{"compound": "La2AuGe", "space_group": "Amm2", "method": "optB88-vdW", "mean density of states in a window of roughly ±0.2 eV centred on EF [states/eV per atom]": 0.820, "mean magnitude of the group velocity on the Fermi surface [10⁵ m/s]": 2.425}
{"compound": "BaCa2LaNi", "space_group": "P4/mmm", "method": "optB88-vdW", "mean density of states in a window of roughly ±0.2 eV centred on EF [states/eV per atom]": 0.964}
{"compound": "WC-type molybdenum phosphide", "system": "+0.8% uniaxial strain along [1-100]", "method": "OFR2", "mean density of states in a window of roughly ±0.2 eV centred on EF [states/eV per atom]": 0.404, "mean magnitude of the group velocity on the Fermi surface [10⁵ m/s]": 5.984, "strain energy Es [meV/atom]": 0.742, "uniaxial normal stress (compression negative) [GPa]": 2.254}
{"compound": "TiNbAl", "space_group": "Imm2", "method": "r²SCAN", "mean density of states in a window of roughly ±0.2 eV centred on EF [states/eV per atom]": 0.922, "mean magnitude of the group velocity on the Fermi surface [10⁵ m/s]": 3.107, "intraband plasma frequency ωp (isotropic average) [eV]": 4.212, "directionally averaged resistivity–mean free path product [10⁻¹⁶ Ω m²]": 10.32}